First-principles data

CrB-type TaB, face: (0 1 0), rich: Ta; DFT (r2SCAN); surface energy of the most stable (010) termination in the Ta-rich limit: 3.31 J m⁻²